Computed values

Formula	Symmetry	Theory	Enthalpy of formation [eV/atom]
Cs17Pr18AuS36	P3m1	HSEsol	-2.0
MnV2(PO4)2	P21/c	r2SCAN+U	-2.4